Simulation summary

transition-state theory on CCSD(T)//PBE0-D3(BJ) gives the gas-phase reaction Ga(OtBu) → Ga(OH) + Me2C=CH2 (remark: not checked against measurements) a base-10 logarithm of the high-pressure limiting rate constant (in s⁻¹) at 200 °C of -15.6, a base-10 logarithm of the high-pressure limiting rate constant (in s⁻¹) at 300 °C of -10.5 and a base-10 logarithm of the high-pressure limiting rate constant (in s⁻¹) at 400 °C of -6.9.
transition-state theory on r²SCAN-D4//PBE0-D3(BJ) gives the gas-phase reaction Pb(OiPr)4 → PbH(OiPr)3 + Me2CO (remark: not checked against measurements) a base-10 logarithm of the high-pressure limiting rate constant (in s⁻¹) at 200 °C of -3.0, a base-10 logarithm of the high-pressure limiting rate constant (in s⁻¹) at 300 °C of 0.1 and a base-10 logarithm of the high-pressure limiting rate constant (in s⁻¹) at 400 °C of 2.2.
transition-state theory on ωB97M-V//PBE0-D3(BJ) predicts that the gas-phase reaction Ga(OMe)3 → GaH(OMe)2 + HCHO (remark: not checked against measurements) has a base-10 logarithm of the high-pressure limiting rate constant (in s⁻¹) at 200 °C of -5.9, a base-10 logarithm of the high-pressure limiting rate constant (in s⁻¹) at 300 °C of -2.5 and a base-10 logarithm of the high-pressure limiting rate constant (in s⁻¹) at 400 °C of -0.1.
transition-state theory on r²SCAN-D4//PBE0-D3(BJ) gives the gas-phase reaction Li(OMe) → LiH + HCHO (remark: not checked against measurements; the saddle lies below the separated products) a base-10 logarithm of the high-pressure limiting rate constant (in s⁻¹) at 200 °C of -8.7, a base-10 logarithm of the high-pressure limiting rate constant (in s⁻¹) at 300 °C of -4.1 and a base-10 logarithm of the high-pressure limiting rate constant (in s⁻¹) at 400 °C of -0.9.
transition-state theory on ωB97M-V//PBE0-D3(BJ) gives the gas-phase reaction P(NEtMe)3 → P(NHMe)(NEtMe)2 + C2H4 (remark: not checked against measurements) a base-10 logarithm of the high-pressure limiting rate constant (in s⁻¹) at 200 °C of -17.3, a base-10 logarithm of the high-pressure limiting rate constant (in s⁻¹) at 300 °C of -12.0 and a base-10 logarithm of the high-pressure limiting rate constant (in s⁻¹) at 400 °C of -8.2.
transition-state theory on ωB97M-V//PBE0-D3(BJ) predicts that the gas-phase reaction Zn(NiPr2)2 → Zn(NHiPr)(NiPr2) + propene (remark: not checked against measurements) has a base-10 logarithm of the high-pressure limiting rate constant (in s⁻¹) at 200 °C of -15.1, a base-10 logarithm of the high-pressure limiting rate constant (in s⁻¹) at 300 °C of -10.1 and a base-10 logarithm of the high-pressure limiting rate constant (in s⁻¹) at 400 °C of -6.5.
transition-state theory on ωB97M-V//PBE0-D3(BJ) gives the gas-phase reaction AlH2(OiPr) → AlH2(OH) + propene (remark: not checked against measurements) a base-10 logarithm of the high-pressure limiting rate constant (in s⁻¹) at 200 °C of -15.0, a base-10 logarithm of the high-pressure limiting rate constant (in s⁻¹) at 300 °C of -9.9 and a base-10 logarithm of the high-pressure limiting rate constant (in s⁻¹) at 400 °C of -6.4.
transition-state theory on ωB97M-V//PBE0-D3(BJ) gives the gas-phase reaction BMe2(OtBu) → BMe2(OH) + Me2C=CH2 (remark: not checked against measurements) a base-10 logarithm of the high-pressure limiting rate constant (in s⁻¹) at 200 °C of -11.4, a base-10 logarithm of the high-pressure limiting rate constant (in s⁻¹) at 300 °C of -6.9 and a base-10 logarithm of the high-pressure limiting rate constant (in s⁻¹) at 400 °C of -3.8.
transition-state theory on ωB97M-V//PBE0-D3(BJ) predicts that the gas-phase reaction SiMe3(vinyl) → SiHMe3 + C2H2 (remark: not checked against measurements) has a base-10 logarithm of the high-pressure limiting rate constant (in s⁻¹) at 200 °C of -27.2, a base-10 logarithm of the high-pressure limiting rate constant (in s⁻¹) at 300 °C of -20.1 and a base-10 logarithm of the high-pressure limiting rate constant (in s⁻¹) at 400 °C of -15.0.
transition-state theory on CCSD(T)//PBE0-D3(BJ) gives the gas-phase reaction SiH2(NEt2)2 → SiH(NEt2) + HNEt2 (remark: not checked against measurements) a base-10 logarithm of the high-pressure limiting rate constant (in s⁻¹) at 200 °C of -18.3, a base-10 logarithm of the high-pressure limiting rate constant (in s⁻¹) at 300 °C of -12.8 and a base-10 logarithm of the high-pressure limiting rate constant (in s⁻¹) at 400 °C of -8.9.
transition-state theory on CCSD(T)//PBE0-D3(BJ) predicts that the gas-phase reaction Ga(iBu)3 → GaH(iBu)2 + Me2C=CH2 (remark: not checked against measurements) has a base-10 logarithm of the high-pressure limiting rate constant (in s⁻¹) at 200 °C of -1.4, a base-10 logarithm of the high-pressure limiting rate constant (in s⁻¹) at 300 °C of 1.2 and a base-10 logarithm of the high-pressure limiting rate constant (in s⁻¹) at 400 °C of 3.1.
transition-state theory on ωB97M(2)//PBE0-D3(BJ) predicts that the gas-phase reaction As(NMe2)3 → AsH(NMe2)2 + MeN=CH2 (remark: not checked against measurements) has a base-10 logarithm of the high-pressure limiting rate constant (in s⁻¹) at 200 °C of -22.7, a base-10 logarithm of the high-pressure limiting rate constant (in s⁻¹) at 300 °C of -16.3 and a base-10 logarithm of the high-pressure limiting rate constant (in s⁻¹) at 400 °C of -11.8.
transition-state theory on ωB97M-V//PBE0-D3(BJ) predicts that the gas-phase reaction SnMe3(NHtBu) → SnMe3(NH2) + Me2C=CH2 (remark: not checked against measurements) has a base-10 logarithm of the high-pressure limiting rate constant (in s⁻¹) at 200 °C of -16.3, a base-10 logarithm of the high-pressure limiting rate constant (in s⁻¹) at 300 °C of -11.1 and a base-10 logarithm of the high-pressure limiting rate constant (in s⁻¹) at 400 °C of -7.5.
transition-state theory on PBE0-D3(BJ) predicts that the gas-phase reaction Ga(NHtBu)3 → Ga(NH2)(NHtBu)2 + Me2C=CH2 (remark: not checked against measurements) has a base-10 logarithm of the high-pressure limiting rate constant (in s⁻¹) at 200 °C of -16.2, a base-10 logarithm of the high-pressure limiting rate constant (in s⁻¹) at 300 °C of -11.1 and a base-10 logarithm of the high-pressure limiting rate constant (in s⁻¹) at 400 °C of -7.5.
transition-state theory on PBE0-D3(BJ) predicts that the gas-phase reaction SiMe3(NiPr2) → SiHMe3 + iPrN=CMe2 (remark: not checked against measurements) has a base-10 logarithm of the high-pressure limiting rate constant (in s⁻¹) at 200 °C of -22.2, a base-10 logarithm of the high-pressure limiting rate constant (in s⁻¹) at 300 °C of -16.1 and a base-10 logarithm of the high-pressure limiting rate constant (in s⁻¹) at 400 °C of -11.7.
transition-state theory on PBE0-D3(BJ) predicts that the gas-phase reaction Se(NiPr2)2 → Se(NHiPr)(NiPr2) + propene (remark: not checked against measurements) has a base-10 logarithm of the high-pressure limiting rate constant (in s⁻¹) at 200 °C of -15.9, a base-10 logarithm of the high-pressure limiting rate constant (in s⁻¹) at 300 °C of -10.8 and a base-10 logarithm of the high-pressure limiting rate constant (in s⁻¹) at 400 °C of -7.2.
transition-state theory on CCSD(T)//PBE0-D3(BJ) predicts that the gas-phase reaction Lu(OMe)3 → LuH(OMe)2 + HCHO (remark: not checked against measurements; the saddle lies below the separated products) has a base-10 logarithm of the high-pressure limiting rate constant (in s⁻¹) at 200 °C of -9.9, a base-10 logarithm of the high-pressure limiting rate constant (in s⁻¹) at 300 °C of -5.0 and a base-10 logarithm of the high-pressure limiting rate constant (in s⁻¹) at 400 °C of -1.6.
transition-state theory on PBE0-D3(BJ) predicts that the gas-phase reaction ZnH(SH) → Zn + H2S (remark: not checked against measurements) has a base-10 logarithm of the high-pressure limiting rate constant (in s⁻¹) at 200 °C of -15.1, a base-10 logarithm of the high-pressure limiting rate constant (in s⁻¹) at 300 °C of -10.1 and a base-10 logarithm of the high-pressure limiting rate constant (in s⁻¹) at 400 °C of -6.5.
transition-state theory on r²SCAN-D4//PBE0-D3(BJ) gives the gas-phase reaction Sc(OiPr)3 → ScH(OiPr)2 + Me2CO (remark: not checked against measurements; the saddle lies below the separated products; a lower saddle may have been missed) a base-10 logarithm of the high-pressure limiting rate constant (in s⁻¹) at 200 °C of -6.6, a base-10 logarithm of the high-pressure limiting rate constant (in s⁻¹) at 300 °C of -2.1 and a base-10 logarithm of the high-pressure limiting rate constant (in s⁻¹) at 400 °C of 1.1.
transition-state theory on PBE0-D3(BJ) gives the gas-phase reaction Al(OEt)3 → Al(OH)(OEt)2 + C2H4 (remark: not checked against measurements) a base-10 logarithm of the high-pressure limiting rate constant (in s⁻¹) at 200 °C of -15.2, a base-10 logarithm of the high-pressure limiting rate constant (in s⁻¹) at 300 °C of -10.0 and a base-10 logarithm of the high-pressure limiting rate constant (in s⁻¹) at 400 °C of -6.4.
transition-state theory on ωB97M(2)//PBE0-D3(BJ) predicts that the gas-phase reaction TiEt(OMe)3 → TiH(OMe)3 + C2H4 (remark: not checked against measurements) has a base-10 logarithm of the high-pressure limiting rate constant (in s⁻¹) at 200 °C of -5.0, a base-10 logarithm of the high-pressure limiting rate constant (in s⁻¹) at 300 °C of -1.9 and a base-10 logarithm of the high-pressure limiting rate constant (in s⁻¹) at 400 °C of 0.4.
transition-state theory on ωB97M-V//PBE0-D3(BJ) predicts that the gas-phase reaction TeH(tBu) → Te + isobutane (remark: not checked against measurements; the products need a change of spin) has a base-10 logarithm of the high-pressure limiting rate constant (in s⁻¹) at 200 °C of -4.9, a base-10 logarithm of the high-pressure limiting rate constant (in s⁻¹) at 300 °C of -1.7 and a base-10 logarithm of the high-pressure limiting rate constant (in s⁻¹) at 400 °C of 0.5.
transition-state theory on ωB97M(2)//PBE0-D3(BJ) gives the gas-phase reaction BH2Br → BH + HBr (remark: not checked against measurements; the saddle lies below the separated products) a base-10 logarithm of the high-pressure limiting rate constant (in s⁻¹) at 200 °C of -32.6, a base-10 logarithm of the high-pressure limiting rate constant (in s⁻¹) at 300 °C of -24.3 and a base-10 logarithm of the high-pressure limiting rate constant (in s⁻¹) at 400 °C of -18.5.
transition-state theory on ωB97M-V//PBE0-D3(BJ) gives the gas-phase reaction ZnCl(OMe) → ZnHCl + HCHO (remark: not checked against measurements) a base-10 logarithm of the high-pressure limiting rate constant (in s⁻¹) at 200 °C of -4.5, a base-10 logarithm of the high-pressure limiting rate constant (in s⁻¹) at 300 °C of -1.4 and a base-10 logarithm of the high-pressure limiting rate constant (in s⁻¹) at 400 °C of 0.8.